Simulation summary

We ran r²SCAN on Se on O's site in alpha-NbO2 (I41/a) (on the 16f site with 3 Nb neighbours at a mean 2.04 Å) (remark: this charge state isn't settled) and found that its QTAIM charge of the Se atom with the defect in the +2 charge state is -0.76 e.